{"formula": "Ta5Nb6Pd", "sg": "Immm", "case": "neutral V_Ta center (site 2 of 3), supercell size: 24 atoms, reference: pure elements", "xc": "vdW-DF-cx", "remark": "doubtful: it includes the strain energy of another functional's geometry", "formation energy E_f [eV]": 2.84}
{"formula": "NbW3S6Se2", "sg": "P-6m2", "case": "neutral Se_W center (site 2 of 2), supercell of 36 atoms", "xc": "r2SCAN+rVV10", "density of states within about 0.4 eV of the Fermi energy [states/eV per atom]": 0.274}
{"formula": "Ti3AgCu4", "sg": "Pmm2", "case": "neutral V_Ti center (next to 2 Ag, 7 Cu and 3 Ti), supercell of 32 atoms", "xc": "r²SCAN", "average nearest-neighbor outward relaxation at the defect site [Å]": -0.056, "max. displacement of host atoms [Å]": 0.905}
{"formula": "KNa3Nb4O12", "sg": "Im-3m", "xc": "GGA-PBEsol", "formation energy per atom [eV per atom]": -2.60}